Simulation summary

TM predicts that SrIn2I4 in C2/m has an average volume per atom of 41.1 Å³ per atom.